{"formula": "amorphous HfO2 with 6.7 OH per 100 Å² of surface", "case": "tetrakis(dimethylamido)hafnium adsorbed on a full inhibitor layer of butyltrihydroxysilane (bound by Si(nBu)(OH)3 + OH* → SiC4H11O3* + H2O; 4.2 per nm²), less one molecule per cell,, surface cell area 1.19 nm²", "xc": "transition-state theory on optB88-vdW//r2SCAN+rVV10", "remark": "not checked against measurements; one patch of a glass that a learned potential made; the reference layer relaxed to a lower form; with estimated vibrations", "E_a(molecular desorption, 250 °C) in the Arrhenius rate law [eV]": 1.12, "log10 of the rate coefficient for molecular desorption in s⁻¹ at 150 °C": 5.7, "log10 of the rate coefficient for molecular desorption in s⁻¹ at 250 °C": 8.3, "log10 of the rate coefficient for molecular desorption in s⁻¹ at 350 °C": 10.0}
{"formula": "Ru(0001) (clean surface)", "case": "tricarbonyl(trimethylenemethane)ruthenium adsorbed on a full inhibitor layer of phenylphosphonic acid (bound by PhPO3H2 → PC6H6O3* + ½ H2; 1.9 per nm²), less one molecule per cell,, surface cell area 1.57 nm²", "xc": "transition-state theory on optB88-vdW//r2SCAN+rVV10", "remark": "not checked against measurements; with estimated vibrations", "E_a(molecular desorption, 250 °C) in the Arrhenius rate law [eV]": 3.24, "log10 of the rate coefficient for molecular desorption in s⁻¹ at 150 °C": -20.4, "log10 of the rate coefficient for molecular desorption in s⁻¹ at 250 °C": -13.0, "log10 of the rate coefficient for molecular desorption in s⁻¹ at 350 °C": -8.0}
{"formula": "bare TiN(100)", "case": "MoCl5 adsorbed on a full inhibitor layer of diethyl disulfide (bound by Et2S2 → 2 C2H5S*; 2.8 per nm²), 1.78 nm² cell", "xc": "transition-state theory on r2SCAN+rVV10", "remark": "not checked against measurements; its electronic state is in doubt; the adsorbed precursor is ionized, so this holds only at about one per cell; with estimated vibrations", "E_a(molecular desorption, 400 °C) in the Arrhenius rate law [eV]": 1.43, "lg(A/s⁻¹) for desorption of the undissociated molecule, T = 400 °C": 16.8, "log10 of the rate coefficient for molecular desorption in s⁻¹ at 250 °C": 3.0, "log10 of the rate coefficient for molecular desorption in s⁻¹ at 400 °C": 6.1, "log10 of the rate coefficient for molecular desorption in s⁻¹ at 550 °C": 8.1}
{"formula": "bare W(110)", "case": "MoF6 adsorbed on a full inhibitor layer of ethanol (bound by EtOH → C2H5O* + ½ H2; 6.7 per nm²), less one molecule per cell,, 1.48 nm² cell", "xc": "transition-state theory on rev-vdW-DF2//r2SCAN+rVV10", "remark": "not checked against measurements; each molecule is taken to wait as the bound ion; the adsorbed precursor is ionized, so this holds only at about one per cell; the reference layer relaxed to a lower form; with estimated vibrations", "E_a(molecular desorption, 400 °C) in the Arrhenius rate law [eV]": 1.44, "log10 of the rate coefficient for molecular desorption in s⁻¹ at 250 °C": 1.4, "log10 of the rate coefficient for molecular desorption in s⁻¹ at 400 °C": 4.5, "log10 of the rate coefficient for molecular desorption in s⁻¹ at 550 °C": 6.5}
{"formula": "amorphous SiO2 with 4.1 OH per 100 Å² of surface", "case": "RuO4 adsorbed on a full inhibitor layer of (dimethylamino)dimethyl(octyl)silane (bound by SiMe2(nOct)(NMe2) + H* → SiC10H23* + C2H7N; 2.8 per nm²), less one molecule per cell,, surface cell area 1.45 nm²", "xc": "transition-state theory on optB88-vdW//r2SCAN+rVV10", "remark": "not checked against measurements; a better pose may have been missed; one patch of a glass that a learned potential made; the reference layer relaxed to a lower form; the slab has a lower form; with estimated vibrations", "E_a(molecular desorption, 250 °C) in the Arrhenius rate law [eV]": 0.45, "log10 of the rate coefficient for molecular desorption in s⁻¹ at 150 °C": 10.0, "log10 of the rate coefficient for molecular desorption in s⁻¹ at 250 °C": 11.0, "log10 of the rate coefficient for molecular desorption in s⁻¹ at 350 °C": 11.7}